DFT-r2SCAN gives an O atom (bonded to 2 In, 1 Ga and 1 Zn; 2.61 Å from the defect) at an O vacancy holding two H (charge 0; as two H on metals; the missing O was bonded to 2 Ga and 1 Zn; nearest metals Ga at 1.9 Å, Zn at 2.1 Å, Ga at 2.5 Å, Ga at 3.1 Å and Zn at 3.4 Å) in amorphous InGaZnO4 (a-InGaZnO4) (remark: such values missed their lab check; a learned potential made the glass) a ¹⁷O quadrupolar coupling constant C_Q of 2.09 MHz and an asymmetry parameter η of the electric field gradient tensor of 0.07.